First-principles data

Calculations on a 2D sheet of SnZrSSe₃ (uniaxial strain of -1% in the sheet plane, transverse to the shortest primitive vector) with HSE yield an electron affinity of 5.9 eV.

Calculations on a 2D sheet of ordered W₀.₅Mo₀.₅S₁.₅Se₀.₅ (uniaxial strain of +2% in the sheet plane, transverse to the shortest primitive vector) with WC (remark: doubtful) yield an electron affinity of 4.4 eV.

Calculations on a sheet of WMo2S6 (+1.5% biaxial strain in its plane) with r²SCAN yield an electron affinity of 4.7 eV.

Calculations on a 2D sheet of ordered Sn₀.₅Ge₀.₅Bi₂Se₄ with HSE06+D3(BJ) (remark: doubtful) yield an electron affinity of 5.7 eV.

With HSE06@PBE, we obtain for a sheet of Sb4S3Se3 (+1% biaxial strain in its plane) (remark: doubtful) an electron affinity of 4.3 eV.

Calculations on a 2D sheet of ordered PbSe₀.₇₅Te₀.₂₅ with GGA-PBEsol (remark: doubtful) yield an electron affinity of 3.3 eV.

With LDA, we obtain for a 2D sheet of stannic sulfide (-1.2% in-plane biaxial strain) an electron affinity of 5.3 eV.

With HSE, we obtain for a sheet of Sn2SeTe an electron affinity of 3.5 eV.

With revTPSS, we obtain for a 2D sheet of ordered Sb₂S₀.₅Se₀.₅Te₂ (uniaxial Δa/a0 = -1%, with a the shortest lattice vector) (remark: doubtful) an electron affinity of 4.1 eV.

Calculations on a sheet of InGa2TeSe2 (+2% uniaxial strain in its plane, at right angles to a shortest lattice vector) with GGA-PBEsol (remark: doubtful) yield an electron affinity of 4.1 eV.

With LDA+U+SOC, we obtain for a 2D sheet of plutonium(III) bromide an electron affinity of 4.5 eV.

Calculations on a 2D sheet of cadmium dichloride with GGA-PBEsol yield an electron affinity of 3.9 eV.

With HSE, we obtain for a 2D sheet of ordered Hf₀.₈Zr₀.₂Se₂ (+3% in-plane biaxial strain) an electron affinity of 4.7 eV.

With HSE06@PBE, we obtain for a 2D sheet of InSbSiTe₄ (fixed InSbGeTe₄ cell) (remark: doubtful) an electron affinity of 4.2 eV.

Calculations on a sheet of Ge2SeTe with HSE (remark: doubtful) yield an electron affinity of 3.4 eV.

Calculations on a sheet of ZrNI with r²SCAN yield an electron affinity of 3.9 eV.